Calculated properties

α-Al2O3 (R-3c), Pt migration by the interstitial mechanism, path: the lowest for long-range travel, charge 0 / hybrid DFT (HSE06) (remark: depends on the cell's size; not checked against measurements) / migration barrier: 1.17 eV
orthorhombic molybdenum hemicarbide (Pbcn, #60), interstitial Cd diffusion, setting with a shortest and b longest / PBEsol on r²SCAN geometries (remark: not checked against measurements) / migration energy along [001]: 0.61 eV / migration barrier in all three dimensions: 1.87 eV / transition-state solution energy of Cd, highest saddle, vs. elemental bulk Cd: 8.17 eV
diffusion of the interstitial O along the coincidence interface of RuAl(110) with Ti-terminated TiN(111), surface cell ratio 13:21, misorientation 11.3°, ε1 = 1.7% and ε2 = -1.2% in TiN / DFT (r2SCAN) (remark: this method missed its lab check; an idealized interface) / migration barrier along [001]: 1.79 eV / migration barrier along [1-10]: 1.82 eV / lowest activation energy for migration along the boundary minus that in the bulk: 0.19 eV / migration barrier in the easiest direction minus the bulk's, plus the segregation energy: -2.14 eV
diffusion of the pair of substitutional Cl and a vacancy on Ni sites along the coincidence interface of NiAl(110) with O-terminated α-quartz SiO2(0001), surface cell ratio 15:8, misorientation 30°, ε1 = 2.9% and ε2 = 0.8% in SiO2 / RPBE (remark: the same calculation in r2SCAN missed its lab check; an idealized interface; a lower path may exist) / migration barrier along [001]: 2.41 eV / lowest activation energy for migration along the boundary minus that in the bulk: -0.17 eV / migration barrier in the easiest direction minus the bulk's, plus the segregation energy: -5.47 eV
zinc-blende ZnS, interstitial Mn diffusion, path: the lowest for long-range travel, charge +2 / DFT (PBEsol) (remark: not checked against measurements) / migration barrier: 0.80 eV / migration volume (positive if pressure raises the barrier): 2.3 Å³ / slope of migration energy vs. tensile biaxial strain in the (001) plane: -9 meV/% / min. dE_m/dε over orientations (uniaxial stress ∥ [110], tensile ε > 0): -14 meV/% / upper limit over orientations of the slope of hopping barrier versus tensile strain, uniaxial loading along [110]: 5 meV/%
diffusion of the pair of substitutional S and a vacancy on Al sites in bulk Al3Sc / rev-vdW-DF2 (remark: the same calculation in r2SCAN missed its lab check) / migration energy: 1.24 eV
wurtzite BeO (P63mc), Cd migration by the vacancy mechanism, path: the lowest for long-range travel within one plane, on Be's site, paired with a vacancy of Be, charge -2 / hybrid DFT (HSE06) (remark: not checked against measurements) / migration barrier: 2.10 eV
cubic rhodium aluminide (Pm-3m, #221), vacancy-mediated vanadium diffusion, on the Al sublattice, in a pair with one Al vacancy / DFT (r2SCAN) (remark: not checked against measurements; activation energies built on it missed their lab check) / migration barrier in all three dimensions: 2.80 eV / E_saddle,max (solute hops) − E_min (solute–vacancy pair): 2.80 eV
orthorhombic dinickel silicide (Pnma, #62), vacancy-mediated Sc diffusion, Ni-site species + V_Ni pair, cell setting with b < a < c / optB86b-vdW on r²SCAN geometries (remark: not checked against measurements; activation energies built on it missed their lab check) / migration energy along [100]: 1.87 eV / upper bound on Em for in-plane migration in (001): 1.95 eV / upper limit on the migration energy for diffusion in all three dimensions: 2.12 eV / E_saddle,max (solute hops) − E_min (solute–vacancy pair): 1.95 eV
cubic elemental tantalum (Im-3m, #229), vacancy-mediated K diffusion, on the Ta sublattice, in a pair with one Ta vacancy / RPBE on r²SCAN geometries (remark: not checked against measurements) / migration barrier in all three dimensions: 1.36 eV / E_saddle,max (solute hops) − E_min (solute–vacancy pair): 1.36 eV
diffusion of the pair of substitutional Al and a vacancy on Si sites along the coincidence interface of tetragonal WSi2(110) with Ti-terminated TiN(111), surface cell ratio 4:9, misorientation 0.2°, ε1 = 1.2% and ε2 = 0.4% in TiN / DFT (PBEsol) (remark: the same calculation in r2SCAN missed its lab check; an idealized interface) / migration barrier along [-111]: 1.99 eV / migration energy barrier for the in-plane direction perpendicular to [-111]: 1.99 eV / lowest activation energy for migration along the boundary minus that in the bulk: 1.32 eV / migration barrier in the easiest direction minus the bulk's, plus the segregation energy: 0.96 eV
TaN (P-62m), Sn migration by the vacancy mechanism, on Ta's site, paired with a vacancy of Ta / PBEsol on r²SCAN geometries (remark: not checked against measurements; activation energies built on it missed their lab check) / migration energy along [001]: 4.58 eV / upper limit on the migration energy for diffusion in all three dimensions: 7.06 eV / E_saddle,max (solute hops) − E_min (solute–vacancy pair): 0.77 eV